First-principles data

Task: estimate the HSE12s result for a (010)-oriented In3GaNAs3 surface (Cm) (4.0 Å thick film).
Answer: E_vac − E_VBM 5.90 eV

Task: estimate the hybrid DFT (HSE06) result for a (110)-oriented CsIF surface (I4/mmm) (12.3 Å thick film).
Answer: E_vac − E_VBM 5.86 eV